Computed values

Q: What does r²SCAN give for an O vacancy with 2 La in place of 2 Hf beside it near the interface of monoclinic HfO2(001) on amorphous SiO2 (interface 1, 0.7 Å deep in the monoclinic HfO2) (remark: one site in one model; the same calculation in HSE06 missed its lab check)?
A: The height of the 0/-1 charge-state transition level above the valence band maximum of monoclinic HfO2 is 4.45 eV.